Calculated properties

| compound | space group | system | functional | remark | result |
|---|---|---|---|---|---|
| (100) triclinic copper niobate surface | P-1 | thickness t = 10.9 Å | HSE | not the ground state | average nearest-neighbor distance 1.846 Å; slab thickness d between the centres of the outermost atoms 9.440 Å; shortest nearest-neighbor distance 1.772 Å |
| (0001) hexagonal Cu2Sn3 surface | P6_3/mmc | thickness t = 6.3 Å | r²SCAN | - | average nearest-neighbor distance 2.654 Å; slab thickness d between the centres of the outermost atoms 4.430 Å; shortest nearest-neighbor distance 2.552 Å |
| rhombohedral Ga2S2Te | R-3m | nanosheet, 1L nanosheet | r2SCAN+D3(BJ) | - | average nearest-neighbor distance 2.484 Å; geometric thickness (center to center of the outermost atoms) 6.320 Å; lattice parameter along the a axis 3.642 Å |
| AuSn4 | - | (001) slab, thickness ≈ 10 Å, In substituted for the outermost Sn | GGA-PBEsol | - | average nearest-neighbor distance 2.745 Å; geometric thickness (center to center of the outermost atoms) 8.305 Å; nearest-neighbour distance from a substitution site to the rest of the slab 2.707 Å |